Calculated properties

Formula, Space group, Case, Theory, Remark, Result, expt.
Ti3Ru, Immm, "(010)-oriented surface, film 6.7 angstroms in thickness", LDA, -, work function φ 4.70 eV, -
half-Heusler TiPtGe, -, "W_Ti defect, site fraction 1/8", PBEsol+DMFT, -, largest screened d-shell local moment in the paramagnetic phase 0.205 Bohr magnetons; instantaneous d-shell moment (maximum over sites) 1.570 Bohr magnetons, -
ZrTiCu2Si4, P4mm, -, HSE06, -, mean density of states in a window of roughly ±0.4 eV centred on EF 0.328 states/eV per atom, -
NiAg2CuO4, P2/m, "neutral V_Ni defect, supercell size: 32 atoms", PBEsol+DMFT, -, largest screened d-shell local moment in the paramagnetic phase 0.570 Bohr magnetons; instantaneous d-shell moment (maximum over sites) 1.241 Bohr magnetons, -
MoVC2, P-3m1, -, HSE06, -, theoretical band-gap energy 0.00 eV, -
SrLa3Au4, P4/mmm, "neutral Sr-on-La antisite (site 3 of 3), 32-atom cell", r2SCAN-L, -, mean density of states in a window of roughly ±0.4 eV centred on EF 0.793 states/eV per atom, -
NbVP, P31m, "neutral Nb-on-V antisite, 27-atom cell", r²SCAN, -, mean density of states in a window of roughly ±0.4 eV centred on EF 0.582 states/eV per atom, -
MgZnGe3O8, Cm, "neutral Ge vacancy (site 1 of 2), 26-atom cell, from the pure elements", r²SCAN, -, E_form 10.36 eV, -
SrCa5Se6, C2/m, "(010)-oriented surface, film 18.9 angstroms in thickness", PBEsol, -, electron affinity χ 2.87 eV, -
TiCo, Immm, -, PBEsol, -, mean density of states in a window of roughly ±0.4 eV centred on EF 0.627 states/eV per atom, -
KYO2, P6_3/mmc, -, r²SCAN, -, theoretical band-gap energy 4.69 eV, -
CaPt4Al6, P-6m2, "Hg_Al defect (5-fold site), site fraction 1/18", r2SCAN+SOC, -, mean density of states in a window of roughly ±0.4 eV centred on EF 0.336 states/eV per atom, -
Mg2SiO4, Fddd, "(001)-oriented surface, film 5.4 angstroms in thickness", r²SCAN, -, theoretical band-gap energy 3.99 eV, "bulk Mg2SiO4 (forsterite, Pnma): band gap 8.8 eV"
Ni2Sn3, -, "(0001)-oriented film, around 12 Å in thickness", PBEsol+DMFT, -, largest screened d-shell local moment in the paramagnetic phase 0.047 Bohr magnetons; instantaneous d-shell moment (maximum over sites) 0.966 Bohr magnetons; mass enhancement factor 1.169, -
Bi6O8S, R-3, -, r²SCAN, -, low-frequency dielectric constant 32.6, -
β-GaS, -, "B_Ga defect, site fraction 1/16", N12, doubtful: it includes the strain energy of another functional's geometry, ΔE_sub 1.41 eV, -
ZrCoPt2, I4/mmm, "(100)-oriented surface, film 3.9 angstroms in thickness", SevenNet-l3i5 (machine-learned potential), -, surface energy per unit area 1.78 J/m², -
MgCu5, R32, "neutral H_i defect, supercell size: 24 atoms", HSE06, -, mean density of states in a window of roughly ±0.4 eV centred on EF 0.218 states/eV per atom, -
InAlS2, I4/mcm, "(100)-oriented surface, film 7.8 angstroms in thickness", r²SCAN, -, surface energy per unit area 0.13 J/m², -
fluorite-type PtSn2, Fm-3m, "Ge_Pt defect, site fraction 1/8", OFR2, doubtful, mean density of states in a window of roughly ±0.4 eV centred on EF 0.457 states/eV per atom, -
Mg3PtAu2, P4/mmm, "(101)-oriented surface, film 9.1 angstroms in thickness", TASK, -, work function φ 3.40 eV, -
Mg2CdTeO6, R3, "neutral Cd vacancy, 40-atom cell, from the pure elements", HSE06, doubtful: it includes the strain energy of another functional's geometry, E_form 6.37 eV, -
ZrNbNO3, P2_1, -, MACE-MPA-0 (machine-learned potential), -, V/N 11.8 A^3/atom, -
Cd4HgSe5, I-4m2, -, mBEEF, -, harmonic mean of the directional hole effective masses 0.218 m_e, -